First-principles data

Ba$_{3}$OS$_{2}$ (space group P-3m1, No. 164), uniaxial strain ∥ [1-100]: +2.4%
functional: MACE-MPA-0 (machine-learned potential)
remark: without LO-TO splitting
highest zone-center phonon: 297 cm⁻¹

CN$_{4}$Ti$_{2}$W$_{3}$ (space group P3m1, No. 156)
functional: r²SCAN
volume: 10 Å³ per atom

HS$_{2}$Ta (space group R3m, No. 160)
functional: SCAN
remark: doubtful: it includes the strain energy of another functional's geometry
formation energy: -1.0 eV per atom

Ta2WRu (space group Fm-3m)
functional: r²SCAN
remark: doubtful: the average over energy may be far from the value at the Fermi level itself, and can even change the other way
density of states within about 0.2 eV of the Fermi level: 0.275 states/eV per atom

BeCd2STe2 (space group Cm)
functional: PBEsol
electron effective mass: 0.12 electron masses

double perovskite La$_{2}$NaO$_{6}$Ta, -2.4% equibiaxial strain in (010)
functional: r²SCAN
lattice constant a: 5.555 Å
lattice constant b: 6.112 Å
lattice constant c: 9.646 Å
density: 7.093 g/cm³
mean distance to the nearest neighbour: 2.085 Å
shortest distance from Na to its first shell of neighbours: 2.245 Å

Cd$_{3}$HgTe$_{6}$Zn$_{2}$ (space group P3m1, No. 156)
functional: AM05
calculated band gap: 0.2 eV

CuMg$_{2}$Ta (space group I4/mmm, No. 139)
functional: EAM (force field)
bulk modulus: 76 GPa